Q: What does HSE06 hybrid DFT give for rhombohedral HfTiN₂ (R-3m, no. 166)?
A: The volume is 10.5 Å^3/atom.

Task: estimate the HSE06 hybrid DFT result for orthorhombic Si₂Ge₃C (Imm2, no. 44).
Answer: volume 17.8 Å^3/atom

Q: What does r2SCAN meta-GGA give for orthorhombic TiZrB₂ (Amm2, no. 38)?
A: The volume is 12.1 Å^3/atom.

Task: estimate the r2SCAN meta-GGA result for monoclinic Hg₃In₃As₂PSe₃ (Cm, no. 8) (under biaxial strain of +1.5% in the (010) plane).
Answer: volume 28.9 Å^3/atom

Q: What does DFT (PBEsol) give for CsCaLaI6 (P312)?
A: The volume is 51.7 Å^3/atom.

Task: estimate the r²SCAN+D3(BJ)-ATM result for rhombohedral SrSiF₆ (strontium fluorosilicate) (R-3, no. 148).
Answer: volume 13.3 Å^3/atom

Task: estimate the HSE06 hybrid DFT result for orthorhombic PtSi₂ (Pnnm, no. 58).
Answer: volume 15.8 Å^3/atom

Task: estimate the MS-PBEl result for TaWSi2C4 (P3m1).
Answer: volume 11.9 Å^3/atom

Task: estimate the OFR2 result for tetragonal Ga₃AsSb₂ (P-4m2, no. 115).
Answer: volume 26.1 Å^3/atom

Q: What does MACE-MPA-0 (machine-learned potential) give for MgSc2SiO6 (R-3)?
A: The volume is 10.2 Å^3/atom.

Q: What does DFT (PBEsol) give for In2Al3As4Sb (Cm)?
A: The volume is 26.0 Å^3/atom.

Task: estimate the r2SCAN meta-GGA result for trigonal RbGeO₆I (P312, no. 149).
Answer: volume 15.7 Å^3/atom

Q: What does HISS give for Ge3Si6C (Cm) (-3% uniaxial strain along [001])?
A: The volume is 18.1 Å^3/atom.

Task: estimate the DFT (PBEsol) result for tetragonal BeS (beryllium sulphide) (P4₂/mnm, no. 136) (under biaxial strain of +3% in the (001) plane).
Answer: volume 15.6 Å^3/atom

Q: What does r²SCAN+SOC give for monoclinic Rb₂ThAu₂Se₄ (C2/m, no. 12)?
A: The volume is 30.0 Å^3/atom.

Task: estimate the MACE-MPA-0+D3(BJ) (machine-learned potential) result for monoclinic Sc₄GeO₈ (C2/m, no. 12).
Answer: volume 12.0 Å^3/atom